Computed values

Formula; System; Functional; Remark; Hirshfeld charge on the Rh in the product [e]
the gas-phase oxidative addition Rh(acac)(cod) + CH3OH → RhH(CH3O)(acac)(cod); acac: acetylacetonate, cod: 1,5-cyclooctadiene; ωB97X-D3(BJ); a species has a lower, rearranged form; 0.49